Calculated properties

Q: What does DFT (PBEsol) give for the W monomer on Cu(111) with a quarter of the first-layer atoms replaced by Cr (remark: functionals disagree on its spin; the added element's arrangement is assumed)?
A: The closest Cu separation at the diffusion saddle point (lowest-barrier hop) is 2.31 Å, the h_TS of the easiest hop (zero at the clean surface's outermost atom) is 1.51 Å, the Bader charge at the saddle point of the lowest-barrier hop is 0.09 e and the magnitude of the adatom's Hirshfeld spin moment at the transition state of the lowest-barrier hop is 1.93 Bohr magnetons.